According to HSE06, substitutional Sn on the Hf site next to substitutional Ta on the Hf site in monoclinic HfO2 in #14 (charge 0, spin 1/2, about C1 symmetry, nucleus: O with 2 Hf at 2.02 to 2.10 Å and 1 Sn at 2.08 Å, 2.08 Å from the atom with the most spin) (remark: this charge is never the stable one) has an oxygen-17 hyperfine interaction tensor eigenvalue closest to zero of -58.3 MHz, a principal component of A(¹⁷O) with the second-largest magnitude of -58.6 MHz, a ¹⁷O HFC principal value Aii (greatest in magnitude) of -86.6 MHz and a core-polarisation term of the isotropic ¹⁷O HFCC of 6.76 MHz.
According to HSE06, substitutional Pt on the Al site in α-Al2O3 in #167 (charge 0, spin 1/2, about C1 symmetry, nucleus: O with 3 Al at 1.81 to 1.96 Å and 1 Pt at 2.19 Å, 2.19 Å from the atom with the most spin) has an oxygen-17 hyperfine interaction tensor eigenvalue closest to zero of -69.6 MHz, a principal component of A(¹⁷O) with the second-largest magnitude of -69.8 MHz, a ¹⁷O HFC principal value Aii (greatest in magnitude) of -150 MHz and a core-polarisation term of the isotropic ¹⁷O HFCC of 21.5 MHz.
According to HSE06, substitutional Co on the Zr site in monoclinic ZrO2 (charge 0, spin 5/2, about C1 symmetry, nucleus: O with 1 Co at 2.14 Å and 2 Zr at 2.26 to 2.29 Å, 2.14 Å from the atom with the most spin) has an oxygen-17 hyperfine interaction tensor eigenvalue closest to zero of 2.23 MHz, a principal component of A(¹⁷O) with the second-largest magnitude of 10.3 MHz, a ¹⁷O HFC principal value Aii (greatest in magnitude) of -66.6 MHz and a core-polarisation term of the isotropic ¹⁷O HFCC of 23.5 MHz.